Calculations on the Al_Pb defect in TiPdPb (space group F-43m) (site fraction 1/8) with r2SCAN+rVV10 yield a substitutional energy of -0.3 eV.

With LDA, we obtain for the Si_As defect in Ga3Al3As2Sb4 (space group Pmm2) (site fraction 1/8) (remark: doubtful: it includes the strain energy of another functional's geometry) a substitutional energy of 1.1 eV.